First-principles data

We ran MACE-MPA-0 (machine-learned potential) on Tl on the Sn site (Tl_Sn) in intermetallic LiScPdSn in F-43m, no. 216 (1 in 8) and found that its energy of substitution is 1.11 eV. When magnesium aluminum gallium oxide (Mg2Al3GaO8) in R-3m, no. 166 is calculated with HSE, the Voigt–Reuss–Hill shear modulus is 101.8 GPa, the Hill-averaged Young's modulus is 261.0 GPa, the mixing enthalpy with respect to Fd-3m MgAl2O4 and Fd-3m MgGa2O4 is 5.796 meV atom⁻¹, the Poisson's ratio from the Hill-averaged bulk and shear moduli is 0.282, the longitudinal acoustic velocity (polycrystalline average) is 9.131 km s⁻¹ and the v_t (polycrystal) is 5.033 km s⁻¹. When Ti5In in Cmmm is calculated with GGA-PBEsol, the density of states within about 0.2 eV of the Fermi energy is 1.344 states/eV per atom, the Voigt–Reuss–Hill shear modulus is 44.65 GPa, the Hill-averaged Young's modulus is 118.7 GPa, the Poisson's ratio from the Hill-averaged bulk and shear moduli is 0.329, the longitudinal acoustic velocity (polycrystalline average) is 5.556 km s⁻¹ and the v_t (polycrystal) is 2.804 km s⁻¹. We ran sX-LDA on Sr8Si3GeO16 in P1, no. 1 (remark: doubtful: it includes the strain energy of another functional's geometry) and found that its mixing enthalpy with respect to P21/c Sr2SiO4 and P21/c Sr2GeO4 is 3.259 meV atom⁻¹. We ran AM05 on copper silver hafnium phosphide (Cu3AgHf2P4) in Cm, no. 8 and found that its computed electronic band gap is 0.00 eV. We ran r²SCAN+rVV10 on SnCaP2O8 in C2/m, no. 12 and found that its cell volume per atom is 12.3 A^3/atom. We ran GGA-PBEsol on a neutral Sr-on-Au antisite in Sr2Pt3AuAs4 in P-4m2 (40-atom cell) and found that its density of states within about 0.4 eV of the Fermi energy is 0.343 states/eV per atom. When a neutral P antisite on the As site (P_As) (site 2 of 7) in In8PAs7 in Pm, no. 6 (32-atom cell, from the pure elements) is calculated with HSE (remark: doubtful: it includes the strain energy of another functional's geometry), the defect formation enthalpy ΔH_f is 0.13 eV. When the (001) surface of YScO3 in Pnma (5.4 Å film) is calculated with r²SCAN, the ionization potential is 6.01 eV. When a (0001)-oriented surface of intermetallic NiSn3 in P6_3/m, no. 176 (4.0 Å film) is calculated with HSE, the computed electronic band gap is 0.00 eV. When a neutral vacancy on the Ca sublattice (V_Ca) in calcium palladium platinum germanide (CaPdPtGe2) in I-4m2, no. 119 (25-atom cell, from the pure elements) is calculated with GGA-PBEsol, the defect formation enthalpy ΔH_f is 3.37 eV. We ran r²SCAN on a 2D form of Pb4O2SBr2 in C2/m, no. 12 (1 layer) and found that its hole conductivity effective mass (directional harmonic mean) is 0.598 mₑ. When I on the Te site (I_Te) in SnGa4Sb2Te in I-42m, no. 121 (1 in 4) is calculated with r²SCAN+D3(BJ)+SOC (remark: doubtful: it includes the strain energy of another functional's geometry), the energy of substitution is 0.94 eV. When a neutral Ge antisite on the Co site (Ge_Co) in palladium platinum cobalt germanide (PdPtCo2Ge2) in P4mm, no. 99 (24-atom cell) is calculated with r²SCAN+rVV10, the density of states within about 0.4 eV of the Fermi energy is 0.463 states/eV per atom, the spin polarization near the Fermi level is -14.10 %, the cell spin magnetic moment is 1.658 μ_B and the maximum site-projected spin moment is 1.431 μ_B. When a (110)-oriented surface of rubidium potassium rhodium fluoride (Rb2KRhF6) in Fm-3m, no. 225 (6.3 Å film) is calculated with GGA-PBEsol, the ionization potential is 4.16 eV. When a (10-10)-oriented surface of intermetallic Ti2Pt3Cu3 in R32, no. 155 (8.1 Å film) is calculated with GGA-PBEsol, the density of states within about 0.2 eV of the Fermi energy is 0.636 states/eV per atom.